1. α-cristobalite SiO2(101) with 4.9 single silanols per nm², band of the rock of CH3 bonded to Hf (the lower in wavenumber of 2 such; one mode per cell) at the reacting site after the step O-H* + Hf(MeCp)2Me(OMe) → O-Hf(MeCp)2Me* + MeOH, 1.6 nm² cell: DFT (PBEsol) (remark: not checked against measurements; the product may have lower forms) IR band intensity per simulation cell (electric field along the surface normal) 3.0 km/mol